Q: What does r²SCAN give for Ta3N4 (I-43d)?
A: The mass per unit volume is 14.45 g/cm³, the energy relative to competing phases is 484 meV atom⁻¹, the energy of cohesion is 6.97 eV per atom and the total density of states (TDOS) at EF is 0.78 per eV per atom.

Q: What does r2SCAN+rVV10 give for ScAs3Se6 (R-3m)?
A: The mass per unit volume is 5.47 g/cm³, the energy relative to competing phases is 133 meV atom⁻¹, the energy of cohesion is 3.42 eV per atom and the total density of states (TDOS) at EF is 0.02 per eV per atom.

Q: What does r²SCAN give for LaVMnB6 (Imm2)?
A: The mass per unit volume is 5.79 g/cm³, the energy relative to competing phases is 48 meV atom⁻¹, the energy of cohesion is 6.03 eV per atom and the total density of states (TDOS) at EF is 0.24 per eV per atom.

Task: estimate the r²SCAN result for Pt3Ge5 (P21/c) (no spin).
Answer: mass per unit volume 10.99 g/cm³, energy of cohesion 4.93 eV per atom and total density of states (TDOS) at EF 0.348 per eV per atom

Q: What does r2SCAN+U give for TiRu3O6 (P6/mmm)?
A: The mass per unit volume is 5.59 g/cm³, the energy relative to competing phases is 298 meV atom⁻¹ and the total density of states (TDOS) at EF is 0.30 per eV per atom.

Task: estimate the r2SCAN+rVV10 result for CuPtSe2 (P2/m).
Answer: mass per unit volume 9.17 g/cm³, energy relative to competing phases 40 meV atom⁻¹, energy of cohesion 4.21 eV per atom and total density of states (TDOS) at EF 0.21 per eV per atom

Task: estimate the r²SCAN result for Ni3Mo2N4 (Pc).
Answer: mass per unit volume 7.14 g/cm³, energy relative to competing phases 68 meV atom⁻¹, energy of cohesion 5.16 eV per atom and total density of states (TDOS) at EF 0.25 per eV per atom

Task: estimate the r²SCAN result for tetragonal YNbO4 (I41/a).
Answer: mass per unit volume 5.50 g/cm³, energy relative to competing phases -110 meV atom⁻¹ and energy of cohesion 7.11 eV per atom
As measured, it has a density of 5.7 g/cm³ (fergusonite, tetragonal, natural mineral).

Q: What does LAK give for AgRuF4 (P21/c)?
A: The mass per unit volume is 5.78 g/cm³.

Q: What does r²SCAN give for KNaTi2Te4 (P-3m1)?
A: The mass per unit volume is 4.82 g/cm³, the energy relative to competing phases is 12 meV atom⁻¹ and the energy of cohesion is 3.56 eV per atom.

Task: estimate the r2SCAN+rVV10 result for Y2ScNi2Bi5 (Pm).
Answer: mass per unit volume 9.00 g/cm³, energy relative to competing phases 24 meV atom⁻¹, energy of cohesion 4.19 eV per atom and total density of states (TDOS) at EF 0.07 per eV per atom

Task: estimate the r2SCAN+rVV10 result for La2ZnNiS6 (Pc).
Answer: mass per unit volume 4.77 g/cm³, energy relative to competing phases 108 meV atom⁻¹, energy of cohesion 4.85 eV per atom and total density of states (TDOS) at EF 0.11 per eV per atom

Task: estimate the r²SCAN result for NbRuIn2Sn3 (Pmmm).
Answer: mass per unit volume 8.14 g/cm³, energy relative to competing phases 243 meV atom⁻¹, energy of cohesion 3.83 eV per atom and total density of states (TDOS) at EF 0.38 per eV per atom

Q: What does r²SCAN give for BaCu2S2 (P21/c)?
A: The mass per unit volume is 5.12 g/cm³, the energy relative to competing phases is -7 meV atom⁻¹ and the energy of cohesion is 4.28 eV per atom.

Task: estimate the r2SCAN+rVV10 result for Cu4AuPO4 (I4/m).
Answer: mass per unit volume 6.34 g/cm³, energy relative to competing phases 418 meV atom⁻¹, energy of cohesion 4.23 eV per atom and total density of states (TDOS) at EF 0.44 per eV per atom

Task: estimate the r²SCAN result for Co3C2 (Pnma).
Answer: mass per unit volume 8.17 g/cm³, energy relative to competing phases 405 meV atom⁻¹, energy of cohesion 5.48 eV per atom and total density of states (TDOS) at EF 0.53 per eV per atom

Q: What does r²SCAN give for Na2SnTeO6 (P21/c)?
A: The mass per unit volume is 5.65 g/cm³, the energy relative to competing phases is 43 meV atom⁻¹ and the energy of cohesion is 4.11 eV per atom.

Q: What does r²SCAN give for MgCoGe (Pnma)?
A: The mass per unit volume is 5.84 g/cm³, the energy of cohesion is 3.63 eV per atom and the total density of states (TDOS) at EF is 0.367 per eV per atom.

Task: estimate the r2SCAN+rVV10 result for Ga2Sn2O5 (Pbcn).
Answer: mass per unit volume 6.08 g/cm³, energy relative to competing phases 39 meV atom⁻¹ and energy of cohesion 4.83 eV per atom

Q: What does r2SCAN+rVV10 give for MoPNSe3 (Pmc21)?
A: The mass per unit volume is 4.68 g/cm³, the energy relative to competing phases is 485 meV atom⁻¹, the energy of cohesion is 3.77 eV per atom and the total density of states (TDOS) at EF is 0.17 per eV per atom.

Task: estimate the r²SCAN result for K8Ag2MoS8 (P2/c).
Answer: mass per unit volume 2.27 g/cm³, energy relative to competing phases 65 meV atom⁻¹ and energy of cohesion 3.22 eV per atom

Q: What does r2SCAN+rVV10 give for Au3P2 (Cmcm) (spin-paired calculation)?
A: The mass per unit volume is 11.17 g/cm³, the energy of cohesion is 3.68 eV per atom and the total density of states (TDOS) at EF is 0.209 per eV per atom.

Q: What does r²SCAN give for Pd2AuGaO5 (P2/m)?
A: The mass per unit volume is 7.96 g/cm³, the energy relative to competing phases is 129 meV atom⁻¹, the energy of cohesion is 3.95 eV per atom and the total density of states (TDOS) at EF is 0.16 per eV per atom.

Task: estimate the r²SCAN result for CuMgAuO2 (Cccm).
Answer: mass per unit volume 5.92 g/cm³, energy relative to competing phases 302 meV atom⁻¹ and energy of cohesion 4.14 eV per atom